intermediate in the gas-phase protonolysis reaction W(OH)3Br2 + H2O → W(OH)4Br + HBr, doublet, whose only reacting bonds are the old H-O and the new W-O by ωB97X-D3(BJ) → W–Br distance (bond broken in the reaction) 3.95 Å, Mayer bond order for the tungsten–bromine bond that undergoes cleavage in the reaction 0.07, H–O distance (bond broken in the reaction) 1.04 Å, Mayer bond order for the hydrogen–oxygen bond that undergoes cleavage in the reaction 0.76, W-O internuclear distance for the bond formed in going from reactants to products 2.16 Å, Mayer bond order (MBO) of the W–O bond created during the reaction 0.47
an O vacancy near the interface of amorphous La2O3 on amorphous HfO2, 0.5 Å into the amorphous La2O3 from interface 1, at a site bonded to 1 Hf + 3 La by HSE06 hybrid DFT (remark: one site in one model; a lower structure may be missing; this method missed its lab check) → +2/+1 trap level above the valence band edge of amorphous La2O3 3.34 eV, energy from the +2/+1 transition level up to the amorphous La2O3 CBM 1.39 eV, +2/+1 trap level above the valence band edge of amorphous HfO2 4.02 eV, energy from the +2/+1 transition level up to the amorphous HfO2 CBM 1.53 eV